{"compound": "TiN", "space_group": "Fm-3m", "system": "atomic H_ads on the (100) face, unreconstructed vicinal (501), [010] step edges, 10.5 Å wide terraces, linear coverage of one H per 8.4 Å of step, step site with 1 foot Ti and 1 edge Ti neighbours", "method": "PBEsol", "remark": "converged only to about 0.04 eV", "ΔΦ relative to the clean surface [eV]": 0.29}
{"compound": "Ru", "space_group": "P63/mmc", "system": "atomic I_ads on the (0001) face, dense-packed B step with triangular microfacets, non-reconstructed (01-19) vicinal with an A-B-A-B step sequence and 10.5 Å mean step spacing, fcc-site I* at the step, bound to 2 Ru_edge and 1 Ru_terrace, one every 8.1 Å of step", "method": "PBEsol", "remark": "converged only to about 0.04 eV", "ΔΦ relative to the clean surface [eV]": -0.18}